Calculated properties

Crystal & Symmetry & Case & Functional & Ionization potential [eV] \\
\hline
Sn2Se3 & Pnma & (001) facet, 21.4 Å slab & r²SCAN+rVV10 & 5.3 \\
ScSeCl & - & 2D slab & MS-PBEl & 6.2 \\